Calculated properties

| compound | symmetry | system | method | remark | result |
|---|---|---|---|---|---|
| In2Al6P5As3 | P3m1 | neutral In-on-P antisite (site 5 of 5), 48-atom cell | GGA-PBEsol | doubtful: the moment doesn't fit the electron count, so bands are partly filled on this k-mesh | total magnetization of the cell 1.748 μ_B; largest single-site spin moment (m_max) 0.229 μ_B |
| Al1 B3 N2 P2 | #8 | - | rSCAN | - | calculated direct band gap 2.275 eV |
| Au2 Hf1 Ti1 | #12 | - | HSE | - | density of states N(E) averaged over approximately E_F ± 0.4 eV 0.373 states/eV per atom; spin polarization near E_F 1.49 %; largest single-site spin moment (m_max) 1.314 μ_B; excess enthalpy over a mechanical mixture of Pmma TiAu and Pmma HfAu -71.99 meV per atom |
| Y4BSeS2 | Cmmm | - | HSE | - | volume 21.4 Å³ per atom |
| Hf1 O8 Si2 Ti1 | #6 | Er substituting for Hf, 1 in 4 | GGA-PBEsol | doubtful | total magnetization of the cell 3.822 μ_B; largest single-site spin moment (m_max) 3.038 μ_B |
| As2 Mn2 S3 Se5 | #1 | - | r2SCAN+rVV10 | - | average distance from S to its 3 nearest neighbors 2.412 angstrom |
| Ir1 O1 Sc3 | #63 | neutral antisite Ir on the Sc sublattice (15-fold site), 30-atom cell | GGA-PBEsol | - | density of states N(E) averaged over approximately E_F ± 0.4 eV 0.741 states/eV per atom |
| Ti2Sn | Pnma | (001) surface, 8.6 Å film | r²SCAN | - | work function Φ 3.46 eV |